Computed values

Calculations on an O atom (neighbours Ga at 1.87 Å (which has 4 O), Ga at 1.88 Å (4 O), Zn at 1.91 Å (4 O)) in InGaZnO4 in a low-density amorphous state at 4.75 g/cm³ (defect-free, quenched sample 5, 1 eV broadening, energy scale calibrated to ZnO's measured peak) with LAK with a full core hole on r2SCAN geometries (remark: such values missed their lab check; a learned potential made the glass) yield an oxygen K-edge XAS onset (0.25 Mb cross-section threshold) of 532.60 eV, a center of mass of the O K-edge XAS spectrum between 528 and 548 eV of 538.63 eV, an oxygen K-edge absorption peak energy (1st of 2 peaks) of 535.1 eV and an E_peak (O K-edge XAS, 2nd of 2 peaks) of 537.7 eV.